compound; symmetry; case; functional; remark; result
Ti(N(CH3)2)4 adsorbed on Si-terminated C54-TiSi2(111) precovered with 13.2 H per nm²; -; 1.82 nm² cell; RPBE//rev-vdW-DF2; "the same calculation in rev-vdW-DF2 missed its lab check on clean surfaces; the surface itself rearranges; the layer rearranges into a lower form than its reference; the layer has a lower arrangement that the search missed; the search may have missed a lower arrangement of the layer; may include a further rebuilding of the surface"; adsorption energy (negative if bound) 0.27 eV
amorphous Zr2Al2O7; -; one Kr atom, at one cell's bottleneck, centred 0.89 Å from the nearest atom of the undisturbed glass, closest contact Kr to O 2.59 Å; r2SCAN+rVV10; "not checked against measurements; a learned potential made the glass; bonds of the glass change; the gas only turns or shifts at the saddle; a lower path may be missing"; "barrier to permeation (highest point of the easiest path through the glass, relative to the free gas) 6.28 eV; barrier to diffusion (highest point of the easiest path through the glass, relative to the lowest site) 2.52 eV; zero-point correction to the barrier to permeation 0.02 eV"
α-alumina; -; C_Al defect, net spin 1 μB at charge -2 and 2 μB at charge -3; HSE06 hybrid DFT; "one charge is never the lowest (negative U); the spin is unsure; such values missed their lab check"; emission width at 0 K (hole capture at charge -3) 0.71 eV
O vacancy with added S near the amorphous SiO2/amorphous InGaZnO4 interface; -; 0.7 Å into the amorphous InGaZnO4 from interface 2; r2SCAN meta-GGA; "one site in one model; a metastable level in HSE06; the glass itself may hold the carrier; the same calculation in HSE06 missed its lab check"; transition level above valence band of amorphous InGaZnO4 (+1/0) 0.34 eV
abstraction reaction SiH2Cl2 + F → SiHCl2 + HF in the gas phase; -; -; PBE0-D3(BJ) on a saddle from the learned potential OrbMol-v2; "not checked against measurements; DFT didn't confirm this saddle"; transition-state electronic energy relative to the separated reactants (doublet path) -3.9 kJ/mol
cubic NiSi2 (nickel disilicide); Fm-3m; Fe_Ni defect; r2SCAN meta-GGA; not checked against measurements; solution energy (against bulk Fe and bulk Ni) -0.45 eV
Si (silicon); -; Cr_i–Ga_Si, charge +1, spin 2, about Cs symmetry, nucleus: Si with 3 Si at 2.35 to 2.38 Å, 1 Ga at 2.53 Å and 1 Cr at 2.66 Å, 2.66 Å from the atom with the most spin, mean of 2 alike; r2SCAN on HSE06 geometries; the isotropic part lacks core polarization; "isotropic ²⁹Si hyperfine coupling a 6.61 MHz; axial ²⁹Si hyperfine coupling b (A∥ = a + 2b) 2.37 MHz"
GaN:Ca,Sn (4.17 and 4.17 cat%, respectively), layered hexagonal structure with the layers fixed flat; -; stress-free, one quasi-random Ga44Ca2Sn2N48 cell; r2SCAN+rVV10; -; "mean Bader charge of Ga 1.70 e; mean Bader charge of Ca 1.42 e; mean Bader charge of Sn 2.15 e; mean Bader charge of N -1.70 e"
hexagonal VN (vanadium nitride); P-6m2; Ni_V defect; RPBE on r2SCAN geometries; not checked against measurements; solution energy (against bulk Ni and bulk V) 3.73 eV
[Pb(HPO4)(H2O)4](aq); -; "roughly square pyramidal, singlet, ligand bound by 1 phosphoryl O, protonated at phosphoryl O; ligand, in any protonation state: phosphate"; B3LYP-D4/C-PCM with no outer waters; -; "O-H bond length of the most positive H 0.972 Å; zero-point energy 326.4 kJ/mol; coordination number of Pb 5"
Al2O3 on the As-terminated (001) face of In0.5Ga0.5As; -; "added S atom (bonded to 1 As at 2.39 Å, 1 Ga at 2.52 Å and 1 In at 2.54 Å; 1.3 Å into the In0.5Ga0.5As from the interface) at an As dangling bond (backed by one As, one Ga and one In) with S in place of the As (charge 0; 1.3 Å into the In0.5Ga0.5As from the interface) in a stack"; HSE06 ΔSCF; "atoms' shifts narrowly missed their lab check; one small model of the interface; the alloy is an ordered stand-in"; core-level S 2p3/2 binding energy (from the valence band maximum of In0.5Ga0.5As, calibrated to one measured line) 161.45 eV
step in which adsorbed CH2 and adsorbed O react to give adsorbed CH and adsorbed OH on Ir(100); -; -; RPBE//rev-vdW-DF2; a lower minimum lies just before the saddle; activation barrier from the separately adsorbed reactants 0.61 eV